DFT results

[HSE06] YPd₂Al [P6₃/mmc, hexagonal], applied [112̄0]–[11̄00] shear of +2.25%: DOS near EF (about ±0.2 eV) = 0.462 states/eV per atom, strain energy = 0.327 meV/atom, shear stress component = 0.459 GPa